We ran r²SCAN on TiIrAl in P63/mmc and found that its absorptive part of the interband relative permittivity at 3 eV is 12 and its absorptive part of the interband relative permittivity at 5 eV is 8.6.